DFT results

DFT-PBEsol run on PtPdSi (platinum palladium silicide) (space group I-4m2, no. 119), neutral O interstitial, 24-atom simulation cell, +3% equibiaxial strain parallel to (001) finished: DOS within ~0.4 eV of EF = 0.342 states/eV per atom
PW91 run on HfZrTi2Si4 (hafnium zirconium titanium silicide) (space group Pm, no. 6), In-for-Si substitution (site 3 of 4), 25% In substitution finished: DOS within ~0.4 eV of EF = 0.512 states/eV per atom
rev-vdW-DF2 run on PdPtTe2 (palladium platinum telluride) (space group R3m, no. 160) finished: DOS within ~0.4 eV of EF = 0.490 states/eV per atom
DFT (LDA) run on Nb3CN2 (space group P-6m2, no. 187) finished: DOS within ~0.4 eV of EF = 0.421 states/eV per atom
DFT-PBEsol run on TiPdSi2 (titanium palladium silicide) (space group Pmn21, no. 31), neutral Ti-on-Si antisite defect (next to 4 Pd, 4 Si and 3 Ti), calculated in a cell of 32 atoms finished: DOS within ~0.4 eV of EF = 0.500 states/eV per atom
DFT-r2SCAN run on Si4C3Ge (space group Amm2, no. 38), As-for-Ge substitution, 1-in-4 replacement finished: DOS within ~0.4 eV of EF = 0.097 states/eV per atom
DFT-PBEsol run on fcc Ni, substitutional Mn dopant, 3.7% Mn substitution finished: DOS within ~0.4 eV of EF = 1.405 states/eV per atom, DOS spin polarization near EF = -61.58 %, total spin magnetic moment of the cell = 20.15 Bohr magnetons, maximum site-projected spin moment = 2.926 Bohr magnetons
DFT-PBE run on Hf4CN3 (space group Pm-3m) finished: DOS within ~0.4 eV of EF = 0.286 states/eV per atom
DFT-r2SCAN run on Nb3Mn8Al (space group P3m1) (remark: doubtful) finished: DOS within ~0.4 eV of EF = 0.892 states/eV per atom, DOS spin polarization near EF = 19.90 %, maximum site-projected spin moment = 2.290 Bohr magnetons
DFT-PBEsol run on PtPd2NiSi4 (platinum palladium nickel silicide) (space group P4mm, no. 99), Sb-for-Si substitution (next to 4 Ni, 1 Pd, 1 Pt and 4 Si), 12.5% Sb doping, -2.4% biaxial strain in the (001) plane finished: DOS within ~0.4 eV of EF = 0.299 states/eV per atom
DFT (LDA) run on TiVSi4 (titanium vanadium silicide) (space group P2/c, no. 13) finished: DOS within ~0.4 eV of EF = 0.374 states/eV per atom
optB88-vdW run on Ta3Nb2Si3C2 (space group Imm2, no. 44) finished: DOS within ~0.4 eV of EF = 0.637 states/eV per atom
DFT-r2SCAN run on Cu4ZrPd3 (space group Im-3m) finished: DOS within ~0.4 eV of EF = 0.402 states/eV per atom
r2SCAN+rVV10 run on delta-Al3Ni2 (space group P-3m1) finished: DOS within ~0.4 eV of EF = 0.273 states/eV per atom
DFT-PBEsol run on MAX-phase Mo2GaC finished: DOS within ~0.4 eV of EF = 0.580 states/eV per atom
DFT-PBEsol run on NbC (niobium carbide) (space group I4/mmm, no. 139), N-for-C substitution, biaxial ε∥ = +1.6% on (001), doping level 1/16 finished: DOS within ~0.4 eV of EF = 0.366 states/eV per atom